DFT results

- La2Zr2GeO9 (No. 12), P incorporated on the O sublattice (P_{O}) (site 3 of 7), on 1 of 18 sublattice sites: HSE06 substitution energy E_sub 5.54 eV
- Li2MgCoN2 (No. 160): PBEsol (remark: not the ground state; doubtful: it relaxed to a cell whose proportions differ from the given one's by over 8%) longitudinal sound speed in the polycrystalline material 7.687 km s⁻¹, polycrystalline shear wave velocity 4.638 km s⁻¹, Debye temperature (elastic) 725.9 K
- BaCuBiTe3 (P-1), neutral Cu vacancy, 36-atom cell, from the pure elements: PBEsol defect formation enthalpy ΔHf 0.32 eV
- HfNbTi2O8 (No. 71): HSE06 density of electronic states g(E) within roughly 0.4 eV on either side of the Fermi level 0.098 states/eV per atom, spin polarization around the Fermi energy 94.32 %, largest single-site spin moment (m_max) 0.353 Bohr magnetons
- MgRhF6 (No. 148), Sb incorporated on the Rh sublattice (Sb_{Rh}), on 1 of 4 sublattice sites: SevenNet-0 (machine-learned potential) substitution energy E_sub -4.60 eV
- NaCd4P3 (R-3m), (11-20) surface, 6.5 Å film: PBEsol+D3(BJ) (remark: doubtful: it includes the strain energy of another functional's geometry) specific surface energy 0.99 J/m^2
- wurtsalt ZnZrN2 (11-20), d_slab = 4.9 Å: r2SCAN theoretical bandgap energy 2.01 eV
- GdCuOSe (100) (No. 129), d_slab = 7.8 Å: HISS IP 4.42 eV
- Sc3Rh2In3 (No. 189): r²SCAN+SOC density of electronic states g(E) within roughly 0.4 eV on either side of the Fermi level 0.583 states/eV per atom
- La2Rh2Au (Cmmm): HSE06 (remark: doubtful: it includes the strain energy of another functional's geometry) heat of formation -0.86 eV atom⁻¹
- SrTcO3, (110) surface slab, ~10 Å thick, indexed on the ordered crystal's axes, outermost O replaced by S: LDA IP 4.57 eV
- alpha-Na2Cr2O7 (No. 2), Cl incorporated on the O sublattice (Cl_{O}) (site 1 of 7), on 1 of 28 sublattice sites: r2SCAN (remark: doubtful) theoretical widest DOS gap near the Fermi level EF 1.456 eV